With PBEsol0, we obtain for Pb4HfSnSb2O13 (Cm) (remark: doubtful: it includes the strain energy of another functional's geometry) a formation energy referenced to the Imm2 phases of Pb4Hf2Sb2O13 and Pb4Sn2Sb2O13 of 0.400 meV atom⁻¹.